Calculated properties

compound & case & theory & remark & result \\
\hline
clean Ru(0001) & reaction Hf(NMe2)4 → C8H23HfN4* + H* (by C-H scission; Hf(NMe2)4 = tetrakis(dimethylamido)hafnium) at a full inhibitor layer of pentanenitrile (bound by BuCN → C5H8N* + ½ H2; 2.5 per nm²), 1.57 nm² periodic slab, gas held at 10 Pa & transition-state theory on rev-vdW-DF2//r2SCAN+rVV10 & not checked against measurements; with estimated vibrations & Arrhenius activation energy for reaction from the adsorbed state (250 °C) 0.40 eV; log10 of the forward rate constant from the adsorbed state (s⁻¹) at 250 °C 4.7; log10 of the rate constant of the reverse reaction in s⁻¹ at 250 °C 9.0; log10 of the reactive sticking coefficient at 250 °C -8.9 \\
Cl-covered α-cristobalite SiO$_{2}$(101) (Cl coverage 4.9 nm⁻²) & reaction Cl* + MoOCl4 → MoOCl5* (bound by one of its O in the place of that Cl), 1.63 nm² periodic slab, gas held at 10 Pa & transition-state theory on HSE06-D3(BJ)//r2SCAN+rVV10 & r2SCAN+rVV10 missed its lab check on sticking probabilities; with estimated vibrations & Arrhenius activation energy for reaction from the adsorbed state (250 °C) 1.50 eV; log10 of the forward rate constant from the adsorbed state (s⁻¹) at 250 °C -3.0; log10 of the rate constant of the reverse reaction in s⁻¹ at 250 °C 2.5; log10 of the one-way (forward) rate per site in s⁻¹ at 250 °C, with no reverse reaction -11.0 \\
amorphous HfO$_{2}$ with 6.7 OH per 100 Å² of surface & reaction [C6H6N]* + HfCpCl3 → Cl* + [C6H6N]Hf(C5H5)Cl2 (HfCpCl3 = trichloro(cyclopentadienyl)hafnium) at a full inhibitor layer of aniline (bound by aniline + OH* → C6H6N* + H2O; 4.2 per nm²), 1.19 nm² periodic slab, gas held at 10 Pa & transition-state theory on optB88-vdW//r2SCAN+rVV10 & not checked against measurements; one patch of a glass that a learned potential made; with estimated vibrations & Arrhenius activation energy for reaction from the adsorbed state (250 °C) 1.32 eV; log10 of the forward rate constant from the adsorbed state (s⁻¹) at 250 °C -1.6; log10 of the rate constant of the reverse reaction in s⁻¹ at 250 °C -1.2; k$_{B}$ T² d ln k$_{des}$/dT for the gaseous product at 250 °C 0.99 eV; lg(k$_{des}$/s⁻¹) for gaseous product desorption, T = 250 °C 10.6; log10 of the reactive sticking coefficient at 250 °C -13.2 \\
clean Cu(111) & reaction [C7H5O2]* + HfCl4 → Cl* + [C7H5O2]HfCl3* at a full inhibitor layer of benzoic acid (bound by PhCOOH → C7H5O2* + ½ H2; 5.4 per nm²), less one molecule per cell,, 1.48 nm² periodic slab, gas held at 10 Pa & transition-state theory on optB88-vdW//r2SCAN+rVV10 & not checked against measurements; from a constrained structure, not a true saddle; the top may be a constrained point on the way into the layer; with estimated vibrations & Arrhenius activation energy for reaction from the adsorbed state (250 °C) 1.10 eV; log10 of the forward rate constant from the adsorbed state (s⁻¹) at 250 °C 2.5; log10 of the rate constant of the reverse reaction in s⁻¹ at 250 °C -2.3; log10 of the reactive sticking coefficient at 250 °C -10.6 \\
amorphous Al$_{2}$O$_{3}$ with 7.2 OH per 100 Å² of surface & reaction O-[C8H11O2Si]* + MoCl5 → O-MoCl4* + [C8H11O2Si]Cl at a full inhibitor layer of trimethoxy(phenyl)silane (bound by SiPh(OMe)3 + H* → SiC8H11O2* + CH4O; 1.8 per nm²), 1.11 nm² periodic slab, gas held at 10 Pa & transition-state theory on optB88-vdW//r2SCAN+rVV10 & not checked against measurements; an unconfirmed saddle; one patch of a glass that a learned potential made; the slab has a lower form; with estimated vibrations & Arrhenius activation energy for reaction from the adsorbed state (400 °C) 1.11 eV; log10 of the forward rate constant from the adsorbed state (s⁻¹) at 400 °C 5.2; log10 of the reactive sticking coefficient at 400 °C -5.0 \\
hydroxylated h-La$_{2}$O$_{3}$(0001) with 10.0 OH nm⁻² & reaction [C4H9S]* + MoCl5 → Cl* + [C4H9S]MoCl4 at a full inhibitor layer of butanethiol (bound by BuSH + OH* → C4H9S* + H2O; 5.8 per nm²), 1.20 nm² periodic slab, gas held at 10 Pa & transition-state theory on optB88-vdW//r2SCAN+rVV10 & not checked against measurements; a higher saddle may lie on the way; an unconfirmed saddle; the slab has a lower form; the surface has many forms, and lower ones may exist; with estimated vibrations & Arrhenius activation energy for reaction from the adsorbed state (400 °C) 3.33 eV; log10 of the forward rate constant from the adsorbed state (s⁻¹) at 400 °C -13.5; log10 of the reactive sticking coefficient at 400 °C -26.2 \\
Cl-capped silicon (100)-(2×1) surface, one Cl on each atom of the dimers & reaction Cl* + Si3H8 → H* + SiH(SiH3)2Cl, 1.18 nm² periodic slab, gas held at 10 Pa & transition-state theory on optB88-vdW//r2SCAN+rVV10 & r2SCAN+rVV10 missed its lab check on sticking probabilities; with estimated vibrations & Arrhenius activation energy for reaction from the adsorbed state (250 °C) 1.54 eV; log10 of the forward rate constant from the adsorbed state (s⁻¹) at 250 °C -3.6; log10 of the rate constant of the reverse reaction in s⁻¹ at 250 °C -2.5; log10 of the reactive sticking coefficient at 250 °C -16.3 \\
tungsten (110) surface with an ordered (2×1) oxygen adlayer in three-fold hollows at half-monolayer coverage & reaction Ru(EtCp)2 → C14H17Ru* + H* (by C-H scission, on the surface's metal atoms; Ru(EtCp)2 = bis(ethylcyclopentadienyl)ruthenium) at a full inhibitor layer of butanethiol (bound by BuSH → C4H9S* + ½ H2; 5.3 per nm²), 1.70 nm² periodic slab, gas held at 10 Pa & transition-state theory on optB88-vdW//r2SCAN+rVV10 & not checked against measurements; from a constrained structure, not a true saddle; with estimated vibrations & Arrhenius activation energy for reaction from the adsorbed state (250 °C) 6.41 eV; log10 of the forward rate constant from the adsorbed state (s⁻¹) at 250 °C -48.2; log10 of the reactive sticking coefficient at 250 °C -59.7 \\
O-terminated TiN(111) with 1 ML O on the sites of the next N layer and H on 1/3 of the O atoms & reaction Ru(tmm)(CO)3 → Ru(tmm)(CO)2* + CO (Ru(tmm)(CO)3 = tricarbonyl(trimethylenemethane)ruthenium) at a full inhibitor layer of 3-hexyne (bound by hexyne + H* → C6H11*; 3.1 per nm²), less one molecule per cell,, 1.62 nm² periodic slab, gas held at 10 Pa & transition-state theory on r2SCAN+rVV10 & not checked against measurements; a spectator ligand has slipped on or left its metal; from a constrained structure, not a true saddle; the true top may be higher; with estimated vibrations & Arrhenius activation energy for reaction from the adsorbed state (250 °C) 2.91 eV; log10 of the pre-exponential factor for the reaction from the adsorbed state in s⁻¹ at 250 °C 13.3; log10 of the forward rate constant from the adsorbed state (s⁻¹) at 250 °C -14.7; log10 of the reactive sticking coefficient at 250 °C -29.1 \\
wurtzite CoO(0001) with 5.7 bridging OH per nm² (a model of cobalt's native oxide), carrying the product of Mo(CO)6 → Mo(CO)5* + CO & reaction Mo(CO)5* + H2 → Mo(CO)4(H2)* + CO, 1.40 nm² periodic slab, gas held at 10 Pa & transition-state theory on r2SCAN+rVV10 & not checked against measurements; a lower path may exist; the ligand could probably leave far faster unaided & Arrhenius activation energy for reaction from the adsorbed state (250 °C) 0.71 eV; log10 of the pre-exponential factor for the reaction from the adsorbed state in s⁻¹ at 250 °C 12.7; log10 of the forward rate constant from the adsorbed state (s⁻¹) at 250 °C 5.9; log10 of the rate constant of the reverse reaction in s⁻¹ at 250 °C 12.2; log10 of the reactive sticking coefficient at 250 °C -9.7 \\
hydroxylated rutile SnO$_{2}$(110), with 4.7 terminal OH and 4.7 bridging OH per nm² & reaction O-H* + MoO2Cl2 → O-MoO2Cl* + HCl at a full inhibitor layer of (dimethylamino)trimethylsilane (bound by SiMe3(NMe2) + H* → SiC3H9* + C2H7N; 2.3 per nm²), 1.29 nm² periodic slab, gas held at 10 Pa & transition-state theory on rev-vdW-DF2//r2SCAN+rVV10 & not checked against measurements; from a constrained structure, not a true saddle; sensitive to the slab's thickness; the products lie above the transition state; with estimated vibrations & Arrhenius activation energy for reaction from the adsorbed state (400 °C) 0.75 eV; log10 of the forward rate constant from the adsorbed state (s⁻¹) at 400 °C 6.8; log10 of the reactive sticking coefficient at 400 °C -10.1 \\
a-MoO$_{3}$ with 4.1 OH/nm² (Mo native oxide model) & reaction Ru(tmm)(CO)3 → Ru(tmm)(CO)2* + CO (Ru(tmm)(CO)3 = tricarbonyl(trimethylenemethane)ruthenium) at a full inhibitor layer of aniline (bound by aniline + OH* → C6H6N* + H2O; 2.7 per nm²), less one molecule per cell,, 1.46 nm² periodic slab, gas held at 10 Pa & transition-state theory on r2SCAN+rVV10 & not checked against measurements; from a constrained structure, not a true saddle; one patch of a glass that a learned potential made; with estimated vibrations & Arrhenius activation energy for reaction from the adsorbed state (250 °C) 2.03 eV; log10 of the pre-exponential factor for the reaction from the adsorbed state in s⁻¹ at 250 °C 14.0; log10 of the forward rate constant from the adsorbed state (s⁻¹) at 250 °C -5.5; log10 of the reactive sticking coefficient at 250 °C -14.6 \\
amorphous Si3N4 with 4.3 NH2 and 4.3 NH per nm² & reaction N-H* + Ru(EtCp)2 → N-Ru(EtCp)* + EtCpH (Ru(EtCp)2 = bis(ethylcyclopentadienyl)ruthenium) at a full inhibitor layer of (3-aminopropyl)triethoxysilane (bound by APTES → SiC9H22NO3* + H*; 1.7 per nm²), 1.16 nm² cell, gas at 10 Pa & transition-state theory on optB88-vdW//r2SCAN+rVV10 & not checked against measurements; an unconfirmed saddle; its edge-sharing tetrahedra may be unusually reactive; one patch of a glass that a learned potential made; the reference layer relaxed to a lower form; the slab has a lower form; with estimated vibrations & Arrhenius activation energy for reaction from the adsorbed state (250 °C) 2.62 eV; log10 of the forward rate constant from the adsorbed state (s⁻¹) at 250 °C -12.3; log10 of the rate constant of the reverse reaction in s⁻¹ at 250 °C 10.3; log10 of the reactive sticking coefficient at 250 °C -20.3 \\
amorphous WO$_{3}$ with 4.1 OH/nm² (model of the native oxide on W) & reaction O-H* + Mo(cht)(CO)3 → O-Mo(CO)3(cht·H)* (Mo(cht)(CO)3 = tricarbonyl(cycloheptatriene)molybdenum), 1.46 nm² periodic slab, gas held at 10 Pa & transition-state theory on r2SCAN+rVV10 & this method missed its lab check on sticking probabilities; a lower path may exist; one patch of a glass that a learned potential made & Arrhenius activation energy for reaction from the adsorbed state (250 °C) 0.88 eV; log10 of the pre-exponential factor for the reaction from the adsorbed state in s⁻¹ at 250 °C 12.6; log10 of the forward rate constant from the adsorbed state (s⁻¹) at 250 °C 4.1; log10 of the rate constant of the reverse reaction in s⁻¹ at 250 °C 2.6; log10 of the one-way (forward) rate per site in s⁻¹ at 250 °C, with no reverse reaction -1.9 \\
clean Pt(111) & reaction C2H3O2* + H2O → AcOH + OH* at a full inhibitor layer of acetic acid (bound by AcOH → C2H3O2* + ½ H2; 7.2 per nm²), 1.67 nm² periodic slab, gas held at 10 Pa & transition-state theory on rev-vdW-DF2//r2SCAN+rVV10 & r2SCAN+rVV10 missed its lab check on layers' densities and losses; a higher saddle may lie on the way; includes a rearrangement of the surface & Arrhenius activation energy for reaction from the adsorbed state (250 °C) 0.67 eV; log10 of the forward rate constant from the adsorbed state (s⁻¹) at 250 °C 5.6 \\
uncovered cubic TaN(100) in a distorted form & reaction HfCp(NMe2)3 → C11H22HfN3* + H* (by C-H scission, on the surface's metal atoms; HfCp(NMe2)3 = (cyclopentadienyl)tris(dimethylamido)hafnium), 1.54 nm² periodic slab, gas held at 10 Pa & transition-state theory on r2SCAN+rVV10 & this method missed its lab check on sticking probabilities; a structure isn't fully relaxed; includes a rearrangement of the surface; the ideal slab's distortion is peculiar to this cell; with estimated vibrations & Arrhenius activation energy for reaction from the adsorbed state (250 °C) 1.05 eV; log10 of the pre-exponential factor for the reaction from the adsorbed state in s⁻¹ at 250 °C 13.3; log10 of the forward rate constant from the adsorbed state (s⁻¹) at 250 °C 3.2 \\
(0001)-oriented wurtzite ZnO with a hydroxyl-terminated surface carrying 5.6 bridged OH groups/nm² & reaction Ru(dmbd)(CO)3 → RuC9H10O3* (in which the surface's O-H bond parts; Ru(dmbd)(CO)3 = tricarbonyl(2,3-dimethylbutadiene)ruthenium), 1.08 nm² periodic slab, gas held at 10 Pa & transition-state theory on r2SCAN+rVV10 & this method missed its lab check on sticking probabilities; a lower, reacted state exists; the polar slab has an unscreened field & Arrhenius activation energy for reaction from the adsorbed state (250 °C) 0.54 eV; log10 of the pre-exponential factor for the reaction from the adsorbed state in s⁻¹ at 250 °C 11.8; log10 of the forward rate constant from the adsorbed state (s⁻¹) at 250 °C 6.6; log10 of the rate constant of the reverse reaction in s⁻¹ at 250 °C 4.2; log10 of the one-way (forward) rate per site in s⁻¹ at 250 °C, with no reverse reaction 0.0 \\